Calculated properties

According to r²SCAN+rVV10//rev-vdW-DF2, the Si3H8* + Br* -> SiH3SiH2SiH2* + HBr* step on the Si-terminated Mo3Si(110) slab (remark: not checked against measurements; an adsorbate has partly split) has a reaction energy (each species adsorbed separately) of 0.88 eV.
According to rev-vdW-DF2//r²SCAN+rVV10, the reaction BuCN → C5H8N* + H* (by C-H scission; BuCN = pentanenitrile) on clean W(110) surface (in-plane cell area 1.13 nm²) (remark: not checked against measurements) has a reaction energy (from the separated reactants to the adsorbed products) of -3.88 eV.